orthorhombic Am₂LiCsO₄ (Cmcm) by r2SCAN → atomic volume 16.4 Å³ per atom
tetragonal Sn₃Rh₄MgBa₂ (P-4m2) by r2SCAN → atomic volume 23.0 Å³ per atom
monoclinic AuPd₂Sr₄ (Cm) by r2SCAN → atomic volume 31.9 Å³ per atom
trigonal KAg₃CdC₆N₆ (P312) by r2SCAN → atomic volume 19.9 Å³ per atom
tetragonal SnAu₂Ca₅ (I4/mcm) by r2SCAN → atomic volume 29.1 Å³ per atom
cubic FeNi₈S₈ (Fm-3m) by r2SCAN → atomic volume 14.7 Å³ per atom
monoclinic InCd₂TlBr₆ (C2/c) by r2SCAN+rVV10 → atomic volume 32.2 Å³ per atom
hexagonal Hg₃Gd (P6₃/mmc) by r2SCAN → atomic volume 23.8 Å³ per atom